Calculated properties

Calculations on potassium metagallate (space group R-3m) with DFT (r2SCAN) yield a hole mass in the heaviest direction of 4.07 mₑ, a density-of-states mass of the holes of 14.73 mₑ, a holes' distance to the next band at their edge of 0.30 eV and a holes' least distance to the next band, among the states near their edge of 0.04 eV.

Calculations on caesium lead triiodide (space group Cmcm) with r2SCAN+rVV10 yield a hole mass in the heaviest direction of 0.87 mₑ, a holes' distance to the next band at their edge of 0.37 eV, an electrons' least distance to the next band, among the states near their edge of 0.01 eV and a holes' least distance to the next band, among the states near their edge of 0.27 eV.

With DFT (r2SCAN), we obtain for reidite (ZrSiO4) (space group I41/a) a hole mass in the heaviest direction of 7.85 mₑ, a holes' distance to the next band at their edge of 0.00 eV, an electrons' least distance to the next band, among the states near their edge of 0.00 eV and a holes' least distance to the next band, among the states near their edge of 0.00 eV.

Calculations on CsTlO2 (space group R-3m) with DFT (r2SCAN) yield a hole mass in the heaviest direction of 2.16 mₑ, a density-of-states mass of the holes of 10.72 mₑ, a holes' distance to the next band at their edge of 0.09 eV and a holes' least distance to the next band, among the states near their edge of 0.00 eV.